## Li2RbSeCl in #107
SCAN+rVV10 results
remark: doubtful: the cell isn't fully relaxed
computed band gap: 3.45 eV

## RaMgPH in P3m1, -0.5% biaxial strain in the (0001) plane
DFT (r2SCAN) results
static permittivity: 14.1

## SnGa2Mg4Ba in #123
PET-OMAD-S (machine-learned potential) results
lowest optical phonon at the zone centre (negative if imaginary): 72.72 cm⁻¹

## LiGeNO in #59
DFT (r2SCAN) results
mean electron mass: 0.33 m_e

## ZnMoTi2 in #225
PET-OMat-S (machine-learned potential) results
energy of formation: -0.15 eV/atom

## GaCo3Sc2 in #166, at 2.5 GPa
DFT (PBEsol) results
remark: without LO-TO splitting
top optical phonon: 362 cm-1

## InB3N4 in P-43m, at 12 GPa
M06-SX results
computed band gap: 5.10 eV

## Zn3MgGe4As8 in #1
rev-vdW-DF2 results
remark: doubtful: it includes the strain energy of another functional's geometry
energy of formation: -0.14 eV/atom

## barium zirconium selenide (BaZrSe3) in #65, same cell size and shape as BaZrS3
rev-vdW-DF2 results
density of states within about 0.2 eV of the Fermi level: 0.052 states/eV per atom

## LiAgAl2Se4 in I-4
DFT (LDA) results
bulk modulus: 53 GPa

## zinc monoxide (ZnO) in #156
r2SCAN+D3(BJ) results
remark: doubtful
mean electronic relative permittivity: 4.444
long-wavelength refractive index (mean over directions): 2.108
experimental value: ZnO (wurtzite, P63mc): electronic permittivity 3.75; ZnO (zincite, P63mc): refractive index 2.013 (at 589 nm)

## AlCd2Ca3 in #123, same cell size and shape as Ca3Mg2Al
rev-vdW-DF2 results
computed band gap: 0.00 eV